DFT results

With r2SCAN+rVV10, we obtain for orthorhombic CeEuTe6 (cerium europium telluride) (Amm2) an atomic volume of 31.3 Å³ per atom.

With r²SCAN, we obtain for orthorhombic intermetallic V3Cu (Cmmm) an atomic volume of 12.8 Å³ per atom.